| compound | system | functional | θ_max(I–C–I) [°] |
|---|---|---|---|
| gaseous CBrI3⁻ | doublet, anion of: bromotriiodomethane | ωB97X-D3(BJ) | 110 |